Simulation summary

1. a-InGaO (In:Ga = 3:1), O atom (bonded to 4 In; 3.23 Å from the defect) at an O vacancy holding one H (charge +1; as H on metal; the missing O was bonded to 3 In and 1 Ga; nearest metals In at 2.0 Å, In at 2.2 Å, In at 2.3 Å, Ga at 2.9 Å and In at 3.7 Å): LAK on r2SCAN geometries (remark: such values missed their lab check; a learned potential made the glass; the sign means little, as η is near 1) oxygen-17 quadrupolar coupling C_Q 1.65 MHz
2. amorphous InGaZnO4 of low density (5.24 g/cm³), O atom (bonded to 2 Ga and 1 Zn; 2.56 Å from the defect) at interstitial H (charge -1; as H on metal; nearest metals Ga at 1.5 Å, Ga at 2.8 Å, Zn at 3.0 Å, Ga at 3.1 Å and Zn at 3.7 Å): HSE06 on r2SCAN geometries (remark: such values missed their lab check; a learned potential made the glass; usually not the lowest form at this charge) oxygen-17 quadrupolar coupling C_Q 5.03 MHz
3. trimethylsilylated α-cristobalite SiO$_{2}$(101) (2.4 OSiMe3/nm², 2.4 OH/nm²), O atom (in a molecule with no bond to the surface; bonded to H and C; accepting an H bond from O, donating an H bond to O) of intact adsorbed iPrOH, surface coverage 0.61 nm⁻²: PBEsol ΔSCF on r2SCAN+rVV10 geometries (remark: not checked against measurements; one of several forms of this termination) core-level O 1s binding-energy shift (relative to O bonded to H and C in gaseous iPrOH) -1.08 eV
4. monoclinic zirconium(IV) oxide, carbon at an interstitial site (C$_{\mathrm{i}}$), charge +2, C1 symmetry, local vibrational mode: the 2nd highest of 3, an asymmetric O-C-O stretch: r²SCAN mode kinetic energy fraction on the defect C 0.68, fractional contribution to the kinetic energy of the mode from one oxygen atom located 1.32 Å from the defect carbon 0.23, fractional contribution to the kinetic energy of the mode from one oxygen atom located 1.31 Å from the defect carbon 0.08